{"compound": "W", "space_group": "P6/mmm", "method": "AM05+SOC", "D(E) averaged from about 0.2 eV below to about 0.2 eV above EF [states/eV per atom]": 1.202, "mean Fermi velocity ⟨vF⟩ [10⁵ m/s]": 3.210}
{"compound": "Zr₃SeTe₅", "space_group": "P3m1", "system": "+0.8% biaxial strain parallel to (0001)", "method": "mBEEF", "D(E) averaged from about 0.2 eV below to about 0.2 eV above EF [states/eV per atom]": 0.185}
{"compound": "Sc3GaN4", "space_group": "I4/mmm", "method": "r2SCAN meta-GGA", "lattice parameter a [Å]": 4.471, "unit-cell parameter c [Å]": 8.845, "D_calc [g/cm3]": 4.896, "⟨dNN⟩ [Å]": 2.203, "distance from nitrogen to the closest atom in its first coordination shell [Å]": 2.181, "longest N bond length in the first coordination shell [Å]": 2.241}
{"compound": "Zn₂GeSiP₄", "space_group": "I4̄2m", "system": "keeping the Zn₂GeSiAs₄ lattice", "method": "r2SCAN+SOC", "calculated electronic band gap [eV]": 0.3}
{"compound": "Ti₆Ga₂C", "space_group": "P4/mmm", "system": "uniaxial [001] strain of +2%", "method": "DFT (PBEsol)", "D(E) averaged from about 0.2 eV below to about 0.2 eV above EF [states/eV per atom]": 1.018, "strain-induced change in total energy [meV/atom]": 2.737, "uniaxial stress (+ tensile, − compressive) [GPa]": 2.907}
{"compound": "SrZnTeO₅", "space_group": "C2/c", "method": "HSE06 hybrid DFT", "highest Γ-point phonon frequency of the simulation cell [1/cm]": 815.5}
{"compound": "In₂AlBSb₄", "space_group": "Amm2", "method": "r2SCAN meta-GGA", "mean atomic volume [Å3/atom]": 29}
{"compound": "CdAs₂", "space_group": "I4₁22", "system": "uniaxial [001] strain of +1.6%", "method": "PET-OMAD-S (machine-learned potential)", "strain-induced change in total energy [meV/atom]": 0.984, "uniaxial stress (+ tensile, − compressive) [GPa]": 0.800}